Calculated properties

| Crystal | Symmetry | Case | Theory | Remark | Result |
|---|---|---|---|---|---|
| SiCl3OH on Si-terminated h-MoSi2(10-11) | - | - | rev-vdW-DF2 | - | intra-adsorbate O–H bond length 0.98 Å; intra-adsorbate O–Si bond length 1.62 Å; maximum Si–Cl bond distance in the adsorbate 2.06 Å |
| H-terminated Ru(0001) with one H atom in every fcc hollow | - | (cyclopentadienyl)tris(dimethylamido)hafnium adsorbed, surface cell area 1.01 nm² | RPBE//r2SCAN+rVV10 | not checked against measurements; a lower, reacted state exists | ΔE_ads for the molecularly adsorbed state (negative = stable) 0.80 eV |
| short-circuited TiN(111)/wz-Zn0.67Mg0.33O(0001)/TiN(111) heterostructure with each electrode terminated by its N plane | - | monodomain film with 8 cation planes and abrupt contacts, minority cation ordered in zigzag chains, mismatch taken up by straining the rocksalt TiN, contact at the head end of P | r2SCAN+rVV10 | not checked against measurements; the electrode is strained by up to 6.1%; an electrode reconstructed | 2D density of Zn(film)···N(electrode) close contacts 7.3 per nm²; d_min(Zn_film–N_electrode) 2.06 Å; mean interfacial bond length between film Zn and electrode N 2.14 Å; 2D density of Mg(film)···N(electrode) close contacts 7.3 per nm²; d_min(Mg_film–N_electrode) 2.29 Å; mean interfacial bond length between film Mg and electrode N 2.31 Å |
| MgO | Fm-3m | interstitial O, charge -1, spin 1/2, about D3d symmetry, nucleus: O with 6 Mg at 2.00 to 2.25 Å, 2.47 Å from the atom with the most spin, mean of 6 alike | r2SCAN on HSE06 geometries | this charge is never the stable one | electric quadrupole interaction constant eQV_zz/h of O-17 1.77 MHz; Voronoi spin population of the atom 0.014 electrons |
| Al substituting for one Rh atom at a depth of 4.0 Å in Rh(110) | - | - | rev-vdW-DF2 | this method missed its lab check on pure metals; reference state: run without spin, though it may be magnetic | E_seg (vs. equivalent site 5.2 Å deep, negative when this site is preferred) -0.05 eV |
| gas-phase dissociative electron attachment e⁻ + PCl2(NEtMe) → PCl(NEtMe) + Cl⁻ | - | - | B2GP-PLYP-D3(BJ)//ωB97X-D3(BJ) | not checked against measurements | thermodynamic energy threshold E_thr at 0 K -0.08 eV |
| Si32P4O74 supercell representing PSG with Si/P = 8 | - | reaction Si-O + H2O → Si-OH + H-O of one molecule with one Si-O bond, a single typical 1.62 Å bond between the attacked Si (bound to 4 O) and the leaving O (bound to 2 Si, bond angle 137°) | transition-state theory on r2SCAN+rVV10 | not checked against measurements; the glass is a bond-switching model; includes a lasting rearrangement of the glass; no tunnelling or back reaction | log₁₀ of the pseudo-first-order rate constant per bond in s⁻¹, in equilibrium with gas at 1 bar and 400 °C -5.2; log₁₀ of the pseudo-first-order rate constant per bond in s⁻¹, in equilibrium with gas at 1 bar and 900 °C -0.8 |
| wurtzite GaN with 25% Ca and 25% Ti on the cation sublattice | - | unstressed, disorder represented by a single Ga24Ca12Ti12N48 quasirandom cell | r2SCAN meta-GGA | not checked against measurements | longitudinal sound velocity v33^D 6.81 km s⁻¹ |
| aqueous cleavage of the Ge-Ge bond of GeH2(GeH3)-GeH3 (a cluster model of germanium) by F⁻ with NH4⁺ | - | direct reaction with 1 molar preassociated etchant, no adduct formed, 3 added explicit waters, not the lowest path identified | ωB97M-V/SMD//B3LYP-D4 | this method missed its lab check; rough, as a constrained structure stands in for a saddle; ωB97M-V's barriers for Ge and SiGe are far above those from measured etch rates | largest free energy barrier at 25 °C measured from the reactants or any preceding minimum 169.6 kJ/mol |
| wurtzite GaN with Mg on 4.17% of the cation sites and Sn on 4.17% of the cation sites | - | stress-free, one quasi-random Ga44Mg2Sn2N48 cell | HSE06 hybrid DFT | the same calculation in r2SCAN+rVV10 missed its lab check | ε∞ perpendicular to c 5.12; ion-clamped dielectric constant parallel to c 5.26 |
| the reactant complex of the gas-phase oxidative addition Pt(CH3)2(CO) + NH3 → PtH(CH3)2(NH2)(CO) | - | singlet | PW6B95-D3(BJ)//ωB97X-D3(BJ) | not checked against measurements | relative enthalpy at 298 K (vs. separated reactants) -101.3 kJ/mol |
| gas-phase abstraction Ir(MeCp)(chd) + NH2 → Ir(cyclo[C(CH2)CHCHCHCH])(chd) + NH3 | - | chd: 1,3-cyclohexadiene | ωB97X-D3(BJ) | - | S(TS) − S(separated reactants) at 298 K and 1 bar on the doublet spin surface -151.1 J/(mol K); zero-point energy of the doublet transition state relative to the separated reactants -1.3 kJ/mol |
| wurtzite BeO | P63mc, No. 186 | O vacancy, charge state +2 | GGA-PBEsol | a lower structure may have been missed; this charge state may not be the stable one | distance of the 3 nearest-neighbour Be atoms from the vacant lattice site 2.03 Å; distance from the vacancy site to the 4th closest Be atom 2.21 Å |
| silanol-terminated alpha-quartz SiO2(0001) (9.7 OH nm⁻², all geminal) | - | ordered monolayer of the silanetriol C6H7F9O3Si (O-H* + R-Si(OH)3 → O-Si(OH)2R* + H2O, R = 1H,1H,2H,2H-perfluorohexyl), Γ = 3.25 molecules nm⁻², 2/cell | r2SCAN+rVV10 on rev-vdW-DF2 geometries | not checked against measurements; the silanes aren't cross-linked | energy of reaction per attached molecule starting from the unfunctionalised substrate and the gas (negative if downhill) -0.91 eV |
| electron-induced dipolar dissociation of gaseous GaHFCl into Cl⁻ and GaHF⁺ | - | - | PBE0-D3(BJ)//ωB97X-D3(BJ) | not checked against measurements | thermodynamic energy threshold E_thr at 0 K 8.74 eV |
| wurtzite GaN with 16.7% Zn and 16.7% Ti on the cation sublattice | - | (0001) epitaxial film, -2% biaxial strain, alloy modeled by one Ga32Zn8Ti8N48 SQS | r2SCAN+rVV10 | - | V per cation 22.51 Å³; c/a ratio 1.671; average internal structural parameter u 0.3721; average biaxial film stress σf (compressive negative) -7.9 GPa |
| 4H-SiC | P63mc | P on Si's site next to a vacancy of C, 4H polytype, charge +2, spin 1/2, on the quasi-cubic site of C and the quasi-cubic site of Si, about C3v symmetry | DD-PBE0 on HSE06 geometries | - | summed spin population Σρ(C) 0.30 electrons; summed spin population Σρ(P) 0.34 electrons; summed spin population Σρ(Si) 0.35 electrons |
| Al3Ti | I4/mmm, No. 139 | isolated 0.44 nm thick (101) slab, D022 structure, 5 atomic layers, both faces Al-terminated and cut 0.87 Å above the next Al layer, 300 K, current along [1-1-1] | RPBE on rescaled r2SCAN geometries | not checked against measurements; functionals differ widely on its moments | conductance per unit width in the ballistic limit 3.00 G₀/nm; ballistic conductance per unit cross-sectional area 0.526 ×10¹⁵ S/m²; ballistic conductance per unit area relative to bulk 1.05; conductivity normalised by its bulk value at the same constant τ 0.948; ratio of majority-spin to total ballistic conductance 63 % |
| gas-phase reaction Al(Me-amd)I2 → Al(CH3NC(CH3)NCH2)I2 + H | - | Me-amd: N,N'-dimethylacetamidinate | r2SCAN-D4//PBE0-D3(BJ) | not checked against measurements | enthalpy of reaction at 298 K 348.0 kJ/mol |
| gaseous Ni(O2CH)2⁻ | - | doublet, anion of: bis(formato)nickel | ωB97X-D3(BJ) | - | Hirshfeld charge on Ni 0.07 e; Hirshfeld charge on each formato ligand -0.54 e; Hirshfeld spin population on the Ni atom 0.93; Hirshfeld spin population on each formato ligand 0.03 |
| a-Al2O3 with an OH site density of 7.2 sites/nm² | - | (tert-butyl)(dimethylamino)dimethylsilane adsorbed, surface cell area 1.11 nm² | r2SCAN+rVV10 | one patch of a glass that a learned potential made; the slab has a lower form | Δμz of the cell on adsorption, with z along the outward normal and positive meaning positive end outward 0.22 e Å; ZPE correction to the adsorption energy 0.06 eV; ΔS_ads^harm at 250 °C, 1 bar -211 J/(mol K) |
| bare rutile TiO2(110) | - | ligand transfer O* + Hacac → O-H* + acac*, which hands acac to a top Ti atom (originally bonded to 5 O), 1.15 nm² cell | RPBE//r2SCAN+rVV10 | not checked against measurements; sensitive to the slab's thickness | E_ads of the reactant prior to reaction (more negative = stronger binding) 0.16 eV; reaction energy ΔEr from the isolated reactants to the product -0.25 eV |
| gas-phase ligand exchange between SiF4 and SiH3N(CH3)2 to form SiF3N(CH3)2 and SiH3F | - | - | ωB97X-D3(BJ) | - | first reactant's reacting Si–F bond length 1.57 Å; MBO(Si–F) for the reacting bond in the first reactant 1.20; atomic charge of Si in the first reactant from Hirshfeld population analysis 0.69 e; length of the reacting Si–N bond in the second reactant 1.72 Å; Mayer bond order of the second reactant's reacting silicon–nitrogen bond 1.11; silicon partial charge in reactant 2 (Hirshfeld scheme) 0.34 e |
| otherwise H-passivated Si(001)-2×1 surface with rebonded SB steps | - | reaction BH3(g) → BH2* + H* (dissociative adsorption) at two neighbouring rebonded atoms at a step's foot (bare Ge and bare Ge), 4.73 nm² supercell | r2SCAN+rVV10 | - | length of the newly formed B-Ge bond in the product 1.98 Å; length of the newly formed H-Ge bond in the product 1.53 Å |